Calculated properties

[r²SCAN+U] Rb₂FeO₃ [C2/c], species: H2O: energy given off on taking up H2O = 1.94 eV per molecule, mass that the first step takes up as H2O = 2.0 %